SbSeCl (space group P63mc, No. 186) by rev-vdW-DF2 -> formation energy -0.60 eV/atom
Pd2AgSn (space group P4/mmm, No. 123) by PET-OMat-S (machine-learned potential) -> formation energy -0.35 eV/atom
Sc2Se3 (scandium sesquiselenide) (space group Immm, No. 71) by DFT (PBEsol) -> formation energy -1.20 eV/atom
Sc2Au4Cd3 (space group P-3m1) by DFT (PBEsol) -> formation energy -0.52 eV/atom
NaCaHfNbO6 (space group F-43m, No. 216) by SevenNet-l3i5+D3(BJ) (machine-learned potential) -> formation energy -2.89 eV/atom
Pt3SSe3Te2 (space group Cm) by MACE-MPA-0 (machine-learned potential) (remark: doubtful: it includes the strain energy of another functional's geometry) -> formation energy -0.35 eV/atom
ScTaPd6 (space group Amm2, No. 38) by DFT (r2SCAN) -> formation energy -0.70 eV/atom
TiPtO4 (space group P2/m, No. 10) by DFT (PBEsol) -> formation energy -1.86 eV/atom
ZrNb2WC4 (space group R3m, No. 160) by hybrid DFT (HSE06) -> formation energy -0.57 eV/atom
Sc2MnFeIr2Al2 (space group P-4m2) by SCAN+rVV10 (remark: doubtful: it includes the strain energy of another functional's geometry) -> formation energy -0.76 eV/atom
Be4FeGe (space group F-43m, No. 216) by RPA@r2SCAN -> formation energy -0.06 eV/atom
Cd3HgSe4 (space group Pmm2, No. 25) by AM05 (remark: doubtful: it includes the strain energy of another functional's geometry) -> formation energy -0.49 eV/atom